First-principles data

## fluorinated (-111)-oriented slab of monoclinic HfO2 with 18.3 × 10¹⁴ fluorine atoms per cm², reaction Hf* + 4 F* + 4 Htfac(g) → Hf vacancy + Hf(tfac)4(g) + 4 HF(g) (tfac = trifluoroacetylacetonate) at a top Hf atom (originally bonded to 6 F; already out on the surface, 6.3 Å from its lattice site), restructured surface, 1.31 nm² supercell
ωB97M-V//r2SCAN+rVV10 results
remark: r2SCAN+rVV10 missed its lab check on which materials etch; the surface has many rebuilt forms, and lower ones may exist; the surface is metastable, as it has a lower form
energy of the overall reaction per atom removed: 1.84 eV